At the PBEsol level, KLaSn2O6 in Amm2, No. 38 (on the lattice of KLaTi2O6) (remark: doubtful) shows a lowest q = 0 optical phonon frequency ν_opt (minus sign if imaginary) of 100.8 cm^-1. At the r2SCAN level, TiNb4CN4 in C2/m, No. 12 (+1% uniaxial strain along [100]) shows an electronic DOS in a window of about ±0.2 eV centered on the Fermi energy of 0.395 states/eV per atom, an E_strain of 1.071 meV atom⁻¹ and a uniaxial normal stress (compression negative) of 3.280 GPa. According to MACE-MPA-0 (machine-learned potential), CdZn3O4 in P-43m, No. 215 has a longitudinal acoustic velocity (polycrystalline average) of 5.270 km/s, a vt (polycrystal) of 2.391 km/s and an elastic Debye temperature θD of 337.5 K. At the PBEsol level, La2LuAlO6 in C2/m, No. 12 (-2.4% uniaxial strain along [010]) shows a volume of 12.5 Å³ per atom. At the MACE-MPA-0 (machine-learned potential) level, IrCoSi2 in P2_1, No. 4 shows a volume of 12.1 Å³ per atom. At the HSE06 level, a 2D sheet of GeS2 (+1.6% biaxial strain in its plane) shows a calculated direct gap Eg,dir of 2.668 eV. According to PBEsol, Sr2HfTiO6 in I4/m, No. 87 (remark: doubtful) has a hole effective mass mh* harmonically averaged over directions of 1.909 m_e. At the PET-OMAD-S (machine-learned potential) level, MgCd2ZnS4 in P3m1, No. 156 shows a lowest q = 0 optical phonon frequency ν_opt (minus sign if imaginary) of 35.50 cm^-1.